Simulation summary

1. monoclinic CMoTa in C2/m, monoclinic, fluorine interstitial (F_{i}): DFT (LDA) binding energy of one added F atom 0.79 eV, volume that one added F atom takes up 9.4 Å³, change of the cell's net moment with one F atom added 0.00 μB
2. trigonal Ge7Nb10 in P-31m, trigonal, fluorine interstitial (F_{i}): DFT (r2SCAN) binding energy of one added F atom 1.46 eV, volume that one added F atom takes up 8.1 Å³, change of the cell's net moment with one F atom added 0.00 μB
3. tetragonal MoNZr in P4/nmm, tetragonal, fluorine interstitial (F_{i}): DFT (r2SCAN) (remark: with one N atom pushed out of its site, with the framework broken) binding energy of one added F atom 1.37 eV
4. orthorhombic Ba2O5Sc2 in Pbam, orthorhombic, fluorine interstitial (F_{i}): DFT (r2SCAN) (remark: may include the filling of a band) binding energy of one added F atom 3.42 eV
5. monoclinic AsGe2Te6 in C2/c, monoclinic, fluorine interstitial (F_{i}): r²SCAN+rVV10 (remark: with the framework broken) binding energy of one added F atom 2.58 eV
6. CrB-type ScSi in Cmcm, interstitial F: DFT (r2SCAN) binding energy of one added F atom 3.46 eV, volume that one added F atom takes up 7.6 Å³, change of the cell's net moment with one F atom added 0.00 μB
7. monoclinic Al2O4Sr, fluorine interstitial (F_{i}): DFT (r2SCAN) binding energy of one added F atom 1.11 eV, volume that one added F atom takes up 2.7 Å³, change of the cell's net moment with one F atom added 1 μB
8. Nb2Te3 in C2/m, interstitial F: DFT (r2SCAN) binding energy of one added F atom 3.06 eV, volume that one added F atom takes up 68.9 Å³, change of the cell's net moment with one F atom added -1.49 μB